compound  symmetry  system  functional  result
LuInN2  P4/mmm  -  MACE-MPA-0 (machine-learned potential)  lowest q = 0 optical phonon frequency ν_opt (minus sign if imaginary) 108.3 cm⁻¹
Cu3Pt  C2/m  -2.25% (100) biaxial strain  r2SCAN meta-GGA  maximum distance from Cu to its first-shell neighbors 2.671 Å; lattice strain Δd/d0 of the (100) planes 1.907 %